- orthorhombic Ir2Ni5Cr (Pbam): r2SCAN volume per atom 11.9 A^3/atom
- triclinic C26H26Br2N4O2 (P-1): r2SCAN+rVV10 energy separation between the two highest valence bands 0.21 eV
- monoclinic Ti2KCl6 (C2/m): r2SCAN+U+rVV10 CBM effective mass 5.40 mₑ
- monoclinic PtTl2Cs2O6 (C2/m): r2SCAN Pt 5d PDOS per atom integrated over occupied states 7.6, centre of gravity of the occupied Pt 5d states with respect to the top of the valence band -3.47 eV, O 2p PDOS per atom integrated over occupied states 4.9, centre of gravity of the occupied O 2p states with respect to the top of the valence band -2.66 eV